First-principles data

Compound; Case; Method; Remark; Result
C on O's site in a stack of monoclinic HfO2(001) between TiN(111) electrodes; 1.4 Å from the electrode's outer plane at interface 1, at a site bonded to 2 Hf + 1 Ti, 6.3×10¹³ per cm²; r²SCAN; "one site in one model; the defect moves or rebonds away from this site"; "number of Bader electrons that the electrode gains from the defect -0.76; length of the C atom's shortest bond, to Ti 2.080 Å; Bader charge of the C atom -2.05 e"
Nb_Hf in the Mo(110)/m-HfO2(010)/Mo(110) stack; mixed Mo/O site (1 Mo, 5 O), 2.4 Å from the electrode's outermost plane at interface 1, 9.4×10¹³ cm⁻²; r²SCAN; "one site in one model; includes another atom's leaving its site"; "number of Bader electrons that the electrode gains from the defect -0.46; length of the Nb atom's shortest bond, to O 2.000 Å; Bader charge of the Nb atom 1.66 e"
Sr substituting for Al in a stack of amorphous Al2O3 sandwiched between Mo(110) electrodes, with 6.2 nm⁻² of excess O; 2.4 Å from the electrode's outermost atomic layer at interface 1, bonded to 5 O, 8.9×10¹³ cm⁻²; r²SCAN; one site in one model; "number of Bader electrons that the electrode gains from the defect -0.38; length of the Sr atom's shortest bond, to O 2.230 Å; Bader charge of the Sr atom 1.52 e"
substitutional Si at the Zr site in an amorphous ZrO2 stack between TiN(001) electrodes with 5.2 extra O/nm²; mixed N/O site (1 N, 6 O), 2.5 Å from the electrode's outermost plane at interface 1, 8.6×10¹³ cm⁻²; GGA-PBEsol; one site in one model; "number of Bader electrons that the electrode gains from the defect -0.15; Bader charge of the Si atom 3.21 e"